Within DFT (PBEsol), the (11-20) surface of CV2 (P-3m1) (5.7 Å film) is found to have a calculated Eg of 0.0 eV. When bulk VC0.5 (alloy, orthorhombic, Pbcn) is measured, the band gap is 0 eV (a metal, no gap).
Within PW91, the (100) surface plane of CaFeCoAs2 (I-4m2, no. 119) (5.8 Å film) (remark: doubtful: it includes the strain energy of another functional's geometry) is found to have a γ_surf of 1.4 J/m^2.
The (100) surface plane of KAuS (Cmcm, no. 63) (9.4 Å film) was studied in WC, where its E_vac − E_CBM equals 2.2 eV.
The (11-20) surface plane of Al4BiAs2Sb (R3m, no. 160) (6.4 Å film) was studied in DFT (PBE), where its E_vac − E_CBM equals 4.9 eV.
Within DFT (PBE), the (100) surface plane of GaSb (I-4m2, no. 119) (16.6 Å film) is found to have a N(E) within ~0.2 eV of EF of 0.439 states/eV per atom.
VNiF (R3m, no. 160) was studied in DFT (PBE), where its θD from the mean sound velocity equals 304.4 K.
Within DFT (PBE), wurtzite AlP (P63mc, no. 186) is found to have a volume of 21 Å^3/atom.
Within HSEsol, the (11-20) surface plane of AlBN2 (P3m1, no. 156) (7.1 Å film) is found to have a calculated Eg of 3.7 eV.
The (100) surface plane of BaZn2P2 (I4/mmm, no. 139) (4.0 Å film) was studied in DFT (PBEsol), where its E_vac − E_CBM equals 2.3 eV.
Within vdW-DF, S substituting for Se (next to 3 Sb) in BiSbSe2Br2 (P21/m) (1 in 8) is found to have a substitutional energy of -0.2 eV.
The (110) surface plane of NbP (I41md, no. 109) (8.2 Å film) was studied in r2SCAN+rVV10, where its valence band maximum below the vacuum level equals 4.0 eV.
The (11-20) surface of CoPt (R-3m) (9.3 Å film) was studied in PET-OMat-S (machine-learned potential), where its γ_surf equals 2.2 J/m^2.